Cu7Fe (I4/mmm) by EAM (force field) -> Hill shear modulus 44.01 GPa, polycrystalline Young's modulus (Hill) 119.3 GPa, Poisson's ratio (Voigt–Reuss–Hill average) 0.355, polycrystalline longitudinal sound velocity 4.722 km/s, aggregate shear-wave velocity V_S 2.240 km/s, elastic-constant Debye temperature T_D 329.1 K
Nb5Pd (P4/mmm, No. 123) by PET-OMAD-S (machine-learned potential) -> Hill shear modulus 34.88 GPa, polycrystalline Young's modulus (Hill) 97.66 GPa, stiffness matrix element C11 209.6 GPa, stiffness matrix element C12 147.2 GPa, stiffness matrix element C13 134.4 GPa, stiffness matrix element C33 213.7 GPa
Co2NiPt3 (P3m1, No. 156) by EAM (force field) -> Hill shear modulus 59.61 GPa, polycrystalline Young's modulus (Hill) 164.2 GPa, stiffness matrix element C11 318.0 GPa, stiffness matrix element C12 205.9 GPa, stiffness matrix element C13 168.3 GPa, stiffness matrix element C33 293.1 GPa
Y2Nb2CSi2 (C2/m) by PET-OMat-S (machine-learned potential) -> Hill shear modulus 60.50 GPa, polycrystalline Young's modulus (Hill) 155.6 GPa, Poisson's ratio (Voigt–Reuss–Hill average) 0.286, polycrystalline longitudinal sound velocity 6.094 km/s, aggregate shear-wave velocity V_S 3.336 km/s, elastic-constant Debye temperature T_D 416.2 K
Cs2PtIClBr2 (Pm, No. 6) by DFT-PBEsol -> Hill shear modulus 5.74 GPa, polycrystalline Young's modulus (Hill) 14.32 GPa, Poisson's ratio (Voigt–Reuss–Hill average) 0.247, polycrystalline longitudinal sound velocity 1.935 km/s, aggregate shear-wave velocity V_S 1.121 km/s
CoRuNi4Zn2C2 (I4/mmm, No. 139) by PET-OMat-S (machine-learned potential) -> Hill shear modulus 89.21 GPa, polycrystalline Young's modulus (Hill) 233.5 GPa, stiffness matrix element C11 289.6 GPa, stiffness matrix element C12 188.6 GPa, stiffness matrix element C13 107.4 GPa, stiffness matrix element C33 453.4 GPa
Pb7SnSe8 (Fm-3m), on the lattice of Pb7SnS8 by DFT-PBEsol -> Hill shear modulus 36.27 GPa, polycrystalline Young's modulus (Hill) 94.92 GPa, stiffness matrix element C11 214.4 GPa, stiffness matrix element C12 16.80 GPa, stiffness matrix element C44 15.66 GPa, Poisson's ratio (Voigt–Reuss–Hill average) 0.309
Ti2Co3Zn (P-3m1, No. 164) by SevenNet-0 (machine-learned potential) -> Hill shear modulus 43.78 GPa, polycrystalline Young's modulus (Hill) 121.8 GPa, stiffness matrix element C11 253.8 GPa, stiffness matrix element C12 157.6 GPa, stiffness matrix element C13 144.4 GPa, stiffness matrix element C33 280.1 GPa
Rb2CaHgF6 (Fm-3m, No. 225) by DFT-PBEsol -> Hill shear modulus 17.57 GPa, polycrystalline Young's modulus (Hill) 47.62 GPa, stiffness matrix element C11 92.37 GPa, stiffness matrix element C12 36.02 GPa, stiffness matrix element C44 12.68 GPa
HgIn2O4 (Fd-3m, No. 227) by DFT-PBEsol -> Hill shear modulus 38.74 GPa, polycrystalline Young's modulus (Hill) 106.2 GPa, stiffness matrix element C11 168.9 GPa, stiffness matrix element C12 120.8 GPa, stiffness matrix element C44 53.37 GPa
CaPdGaGe (R3m, No. 160) by PET-MAD-S 1.6 (machine-learned potential) -> Hill shear modulus 24.93 GPa, polycrystalline Young's modulus (Hill) 66.81 GPa, stiffness matrix element C11 127.6 GPa, stiffness matrix element C12 85.70 GPa, stiffness matrix element C13 37.06 GPa, stiffness matrix element C33 85.57 GPa
CdGeS2 (P4/mmm, No. 123), lattice parameters set to MgGeS2 values by PET-OMat-S (machine-learned potential) -> Hill shear modulus 39.76 GPa, polycrystalline Young's modulus (Hill) 104.2 GPa, stiffness matrix element C11 144.7 GPa, stiffness matrix element C12 91.81 GPa, stiffness matrix element C13 41.82 GPa, stiffness matrix element C33 182.2 GPa
FeCo3Pd4Ni6 (Pm, No. 6) by SevenNet-l3i5 (machine-learned potential) -> Hill shear modulus 57.71 GPa, polycrystalline Young's modulus (Hill) 155.2 GPa, Poisson's ratio (Voigt–Reuss–Hill average) 0.345, polycrystalline longitudinal sound velocity 5.064 km/s, aggregate shear-wave velocity V_S 2.462 km/s, elastic-constant Debye temperature T_D 354.1 K
ordered RbTe0.75Se0.25 (Pm, No. 6) by PET-OMat-S (machine-learned potential) -> Hill shear modulus 5.74 GPa, polycrystalline Young's modulus (Hill) 14.59 GPa, Poisson's ratio (Voigt–Reuss–Hill average) 0.271, polycrystalline longitudinal sound velocity 2.109 km/s, aggregate shear-wave velocity V_S 1.183 km/s, elastic-constant Debye temperature T_D 114.0 K
Li3InSc8Ni4 (I4/mmm) by PET-OMat-S (machine-learned potential) -> Hill shear modulus 18.94 GPa, polycrystalline Young's modulus (Hill) 48.63 GPa, stiffness matrix element C11 114.0 GPa, stiffness matrix element C12 43.62 GPa, stiffness matrix element C13 42.51 GPa, stiffness matrix element C33 27.89 GPa
CdSnSTe (P2/m, No. 10) by PET-OMAD-S (machine-learned potential) -> Hill shear modulus 27.43 GPa, polycrystalline Young's modulus (Hill) 70.33 GPa, Poisson's ratio (Voigt–Reuss–Hill average) 0.282, polycrystalline longitudinal sound velocity 3.731 km/s, aggregate shear-wave velocity V_S 2.055 km/s, elastic-constant Debye temperature T_D 233.3 K
CoCu11 (C2/m, No. 12) by PET-OMat-S (machine-learned potential) -> Hill shear modulus 53.59 GPa, polycrystalline Young's modulus (Hill) 143.4 GPa, Poisson's ratio (Voigt–Reuss–Hill average) 0.338, polycrystalline longitudinal sound velocity 4.939 km/s, aggregate shear-wave velocity V_S 2.445 km/s, elastic-constant Debye temperature T_D 359.9 K
BaMgAuSi2 (I-4m2, No. 119) by MACE-MPA-0 (machine-learned potential) -> Hill shear modulus 39.70 GPa, polycrystalline Young's modulus (Hill) 98.98 GPa, stiffness matrix element C11 111.0 GPa, stiffness matrix element C12 30.17 GPa, stiffness matrix element C13 48.38 GPa, stiffness matrix element C33 111.9 GPa
Ba2Cu2ZnO2S2 (I4/mmm, No. 139) by DFT-PBEsol -> Hill shear modulus 45.40 GPa, polycrystalline Young's modulus (Hill) 115.5 GPa, stiffness matrix element C11 159.5 GPa, stiffness matrix element C12 73.60 GPa, stiffness matrix element C13 54.43 GPa
W3MoS6Se2 (P3m1) by rVV10 -> Hill shear modulus 36.83 GPa, polycrystalline Young's modulus (Hill) 90.98 GPa, stiffness matrix element C11 208.6 GPa, stiffness matrix element C12 49.25 GPa, stiffness matrix element C13 13.13 GPa
BeHg5Te6 (P3m1, No. 156) by DFT-PBEsol -> Hill shear modulus 14.48 GPa, polycrystalline Young's modulus (Hill) 39.09 GPa, stiffness matrix element C11 59.43 GPa, stiffness matrix element C12 34.95 GPa, stiffness matrix element C13 29.87 GPa, stiffness matrix element C33 85.00 GPa
LiCrSe2 (R-3m, No. 166) by PET-OMat-S (machine-learned potential) -> Hill shear modulus 33.13 GPa, polycrystalline Young's modulus (Hill) 81.36 GPa, stiffness matrix element C11 109.5 GPa, stiffness matrix element C12 29.90 GPa, stiffness matrix element C13 24.18 GPa, stiffness matrix element C33 79.67 GPa
Ba2UCdO6 (Fm-3m, No. 225) by DFT-PBEsol -> Hill shear modulus 46.63 GPa, polycrystalline Young's modulus (Hill) 123.1 GPa, Poisson's ratio (Voigt–Reuss–Hill average) 0.320, polycrystalline longitudinal sound velocity 4.838 km/s, aggregate shear-wave velocity V_S 2.488 km/s
Nb3V3Fe2 (C2/m) by PET-OMat-S (machine-learned potential) -> Hill shear modulus 60.49 GPa, polycrystalline Young's modulus (Hill) 163.3 GPa, energy measured from that of the Fmmm ordering with an unlike-pair fraction of 75% -14.48 meV atom⁻¹, Poisson's ratio (Voigt–Reuss–Hill average) 0.350, polycrystalline longitudinal sound velocity 5.805 km/s, aggregate shear-wave velocity V_S 2.791 km/s
ScAgO2 (P6_3/mmc, No. 194), lattice parameters set to LuAgO2 values by DFT-PBEsol -> Hill shear modulus 40.15 GPa, polycrystalline Young's modulus (Hill) 103.0 GPa, stiffness matrix element C11 132.3 GPa, stiffness matrix element C12 31.11 GPa, stiffness matrix element C13 44.92 GPa
BaCaPt (P4/nmm) by DFT-PBEsol -> Hill shear modulus 13.69 GPa, polycrystalline Young's modulus (Hill) 36.67 GPa, stiffness matrix element C11 57.05 GPa, stiffness matrix element C12 22.38 GPa, stiffness matrix element C13 32.44 GPa, stiffness matrix element C33 53.89 GPa
Y2Mn3CrSi4 (P-4m2, No. 115) by SevenNet-l3i5 (machine-learned potential) -> Hill shear modulus 56.35 GPa, polycrystalline Young's modulus (Hill) 146.5 GPa, stiffness matrix element C11 177.2 GPa, stiffness matrix element C12 94.60 GPa, stiffness matrix element C13 87.87 GPa, stiffness matrix element C33 204.8 GPa
Li6H2ClF3 (Cm, No. 8) by DFT-r2SCAN -> Hill shear modulus 21.66 GPa, polycrystalline Young's modulus (Hill) 55.19 GPa, Poisson's ratio (Voigt–Reuss–Hill average) 0.274, polycrystalline longitudinal sound velocity 6.026 km/s, aggregate shear-wave velocity V_S 3.363 km/s
MgSc2HfO6 (R3, No. 146) by DFT-PBEsol -> Hill shear modulus 80.93 GPa, polycrystalline Young's modulus (Hill) 210.0 GPa, stiffness matrix element C11 307.6 GPa, stiffness matrix element C12 147.7 GPa, stiffness matrix element C13 104.3 GPa
V3CrAl2C2 (P3m1, No. 156) by PET-OMat-S (machine-learned potential) -> Hill shear modulus 125.4 GPa, polycrystalline Young's modulus (Hill) 299.7 GPa, stiffness matrix element C11 326.9 GPa, stiffness matrix element C12 74.92 GPa, stiffness matrix element C13 90.79 GPa, stiffness matrix element C33 305.6 GPa
In6AlSb7 (R3, No. 146) by DFT-PBEsol -> Hill shear modulus 20.60 GPa, polycrystalline Young's modulus (Hill) 53.36 GPa, stiffness matrix element C11 74.86 GPa, stiffness matrix element C12 30.06 GPa, stiffness matrix element C13 25.65 GPa, stiffness matrix element C33 78.62 GPa
NiZn2Al (P63/mmc) by PET-OMat-S (machine-learned potential) -> Hill shear modulus 56.60 GPa, polycrystalline Young's modulus (Hill) 144.4 GPa, stiffness matrix element C11 204.7 GPa, stiffness matrix element C12 84.27 GPa, stiffness matrix element C13 50.17 GPa, stiffness matrix element C33 192.5 GPa